Calculated properties

We ran r²SCAN+rVV10 on Ce(IO<sub>3</sub>)<sub>4</sub> in P4<sub>2</sub>/n and found that its minimum iodine–oxygen bond distance d<sub>min</sub> is 1.80 angstrom and its minimum cerium–oxygen bond distance d<sub>min</sub> is 2.34 angstrom. When Ti5VZn4 in P4/mmm is calculated with r2SCAN meta-GGA, the minimum titanium–zinc bond distance d<sub>min</sub> is 2.70 angstrom and the minimum titanium–vanadium bond distance d<sub>min</sub> is 2.73 angstrom. We ran r2SCAN meta-GGA on Ca<sub>3</sub>Ag<sub>6</sub>Sn<sub>5</sub> in Immm and found that its minimum silver–tin bond distance d<sub>min</sub> is 2.77 angstrom and its minimum calcium–silver bond distance d<sub>min</sub> is 3.28 angstrom. When CaTi<sub>4</sub>Se<sub>8</sub> in R-3m is calculated with r2SCAN meta-GGA, the minimum titanium–selenium bond distance d<sub>min</sub> is 2.56 angstrom and the minimum calcium–selenium bond distance d<sub>min</sub> is 2.89 angstrom. We ran r2SCAN meta-GGA on Ca<sub>2</sub>RhIrO<sub>6</sub> in C2/m and found that its minimum iridium–oxygen bond distance d<sub>min</sub> is 1.95 angstrom, its minimum rhodium–oxygen bond distance d<sub>min</sub> is 2.00 angstrom and its minimum calcium–oxygen bond distance d<sub>min</sub> is 2.31 angstrom. We ran r2SCAN meta-GGA on LaCu4Al2 in I4/mmm and found that its distance between nearest copper atoms is 2.45 angstrom, its distance between nearest aluminum atoms is 2.62 angstrom and its minimum lanthanum–copper bond distance d<sub>min</sub> is 2.84 angstrom. We ran r²SCAN+rVV10 on VMo<sub>3</sub>Se<sub>8</sub> in P-6m2 and found that its minimum vanadium–selenium bond distance d<sub>min</sub> is 2.49 angstrom and its minimum molybdenum–selenium bond distance d<sub>min</sub> is 2.53 angstrom. We ran r2SCAN meta-GGA on YRhO<sub>3</sub> in Pnma and found that its minimum rhodium–oxygen bond distance d<sub>min</sub> is 2.04 angstrom and its minimum yttrium–oxygen bond distance d<sub>min</sub> is 2.22 angstrom. When Sr<sub>5</sub>Ti<sub>2</sub>N<sub>6</sub> in P-1 is calculated with r2SCAN meta-GGA, the minimum titanium–nitrogen bond distance d<sub>min</sub> is 1.86 angstrom and the minimum strontium–nitrogen bond distance d<sub>min</sub> is 2.44 angstrom. We ran r2SCAN meta-GGA on TiPdCuAl in F-43m and found that its minimum copper–aluminum bond distance d<sub>min</sub> is 2.64 angstrom, its minimum palladium–aluminum bond distance d<sub>min</sub> is 2.64 angstrom and its minimum titanium–palladium bond distance d<sub>min</sub> is 2.64 angstrom. When Rb<sub>2</sub>MoSe<sub>3</sub> in C2/m is calculated with r²SCAN+rVV10, the minimum molybdenum–selenium bond distance d<sub>min</sub> is 2.37 angstrom and the minimum rubidium–selenium bond distance d<sub>min</sub> is 3.36 angstrom. We ran r²SCAN+rVV10 on CsNaAl<sub>2</sub>Br<sub>8</sub> in R-3 and found that its minimum aluminum–bromine bond distance d<sub>min</sub> is 2.31 angstrom, its minimum sodium–bromine bond distance d<sub>min</sub> is 2.95 angstrom and its minimum cesium–bromine bond distance d<sub>min</sub> is 3.82 angstrom.